5-fold site on the CrF3(01-12) surface, vacancy left by removing a top Cr atom (originally bonded to 5 F) and 3 F, 1.27 nm² cell
functional: r²SCAN+rVV10
remark: not checked against measurements; includes a rearrangement of the surface
change in energy once the other metal atoms can change sites: -1.49 eV